First-principles data

At the DFT (r2SCAN) level, (111) cleavage through a layer of substitutional Be on Cu sites in copper in Fm$\bar{3}$m (beryllium sheet concentration 4.52/nm², equivalent to 1 in every 4 primitive planar cells, neutral supercell, to be split at an interlayer distance of 2.06 Å, Be in the still intact crystal) shows a partial charge on beryllium from Bader analysis of 1.15 e, a shortest Be-Cu interatomic distance of 2.476 angstrom and an expansion perpendicular to the sheet of -0.06 angstrom.
At the DFT (r2SCAN) level, an Be atom inserted into amorphous Si$_3$N$_4$ (in the 0 charge state, mean over the most stable site of each cell) (remark: a learned potential made the glass; the guest binds to a flaw of the glass in some cells) shows an atoms-in-molecules (AIM) charge on Be of 1.73 e and a N↑ − N↓ of 0 μB.
According to DFT (r2SCAN), an Be atom inserted into amorphous Al$_2$O$_3$ (+2 charge state, average over supercells) (remark: a learned potential made the glass) has a Bader net charge q$_B$ of Be at the top of the migration barrier of 1.76 e, a M$_{tot}$ (migration transition state) of 0 μB, a nearest-neighbour distance of Be at the migration saddle point of 1.56 angstrom and a host strain energy at the saddle point of the hop of 5.07 eV.
According to DFT (r2SCAN), a vacancy of Be next to a vacancy of O in wurtzite BeO in P63mc (charge -2, atom: Be with 4 O at 1.54 to 1.71 Å, 2.6 Å from the defect) (remark: leaves out electrons in basins with no nucleus) has a ground-state partial charge on beryllium from Bader analysis of 1.72 e and a Bader charge difference Δq of Be (defective minus pristine crystal) of 0.00 e.